Simulation summary

Q: What does GFN1-xTB (tight binding) give for 2H-Ag?
A: The structural energy difference ΔE relative to the fcc phase is -1.82 meV/atom.

Q: What does LDA (VWN) give for bcc Al (remark: doubtful: it includes the strain energy of another functional's geometry)?
A: The structural energy difference ΔE relative to the fcc phase is 99.99 meV/atom.

Task: estimate the SevenNet-l3i5 (machine-learned potential) result for Pt (Im-3m).
Answer: structural energy difference ΔE relative to the fcc phase 95.54 meV/atom

Q: What does GFN1-xTB (tight binding) give for bcc Cu?
A: The structural energy difference ΔE relative to the fcc phase is 17.06 meV/atom.

Task: estimate the PBE+SOC result for hcp Ir (P63/mmc) (remark: doubtful: it includes the strain energy of another functional's geometry).
Answer: structural energy difference ΔE relative to the fcc phase 71.92 meV/atom

Task: estimate the PET-OMat-S (machine-learned potential) result for hexagonal close-packed Ca (started as hcp).
Answer: structural energy difference ΔE relative to the fcc phase 9.20 meV/atom

Task: estimate the r2SCAN meta-GGA result for Ni (Im-3m) (remark: doubtful: it includes the strain energy of another functional's geometry).
Answer: structural energy difference ΔE relative to the fcc phase 120.4 meV/atom